Simulation summary

formula	space group	case	functional	remark	formation enthalpy [eV]
Ta1 Ti1 W2	P-3m1	neutral Ti antisite on the W site (Ti_W) (next to 4 Ta, 3 Ti and 1 W), relative to the pure elements, supercell of 36 atoms	DFT-r2SCAN	-	0.2
In1 Pt1 Th1	P-62m	neutral Pt antisite on the Th site (Pt_Th), relative to the pure elements, supercell of 27 atoms	MACE-MPA-0 (machine-learned potential)	-	1.9
WMo3S4Te4	Cm	neutral S vacancy (site 2 of 4), 24-atom cell, from the pure elements	r²SCAN+rVV10	-	3.7
Al4 Ga1 In3 P8	Pm	neutral P monovacancy (V_P) (site 3 of 8), relative to the pure elements, supercell of 32 atoms	SOGGA11	doubtful: it includes the strain energy of another functional's geometry	2.7